Crystal & Space group & Case & Theory & Remark & Result \\
\hline
Li$_{5}$PCl$_{2}$ & P2/m, no. 10 & neutral point defect V$_{Li}$ (site 3 of 5), 32-atom supercell, elemental reference states & PBEsol & - & formation energy 1.69 eV \\
R8 elemental silicon(11-20) surface & R-3, no. 148 & 11.7 Å slab, dangling bonds saturated with H & r2SCAN & - & distance between the film's outermost nuclei other than H 11.51 Å; shortest distance between two atoms other than H 2.312 Å \\
NiCoFe$_{2}$ & Pmmm, no. 47 & - & SevenNet-l3i5 (machine-learned potential) & - & volume 11.4 Å³/atom \\
TiIrSi2 & Pmc21 & (010) surface, 9.3 Å film & PBE & - & work function 4.88 eV \\
MnSb2F12 & P-1 & - & r²SCAN+rVV10 & doubtful & hole mass (harmonic mean over directions) 6.077 m_e \\
TaTiSi$_{2}$(11-20) surface & P-6m2, no. 187 & 8.7 Å thick film & MS2 & - & theoretical band gap 0.00 eV \\
ordered W$_{0.5}$Mo$_{0.5}$B(100) surface & I-4m2, no. 119 & 7.8 Å thick film & PBEsol & - & work function 4.64 eV \\
In$_{3}$PAs$_{2}$ & I-4m2, no. 119 & neutral point defect In$_{P}$, 30-atom supercell at -1.5% equibiaxial strain parallel to (001), pure elements as reservoirs & PBEsol & - & formation energy 2.16 eV \\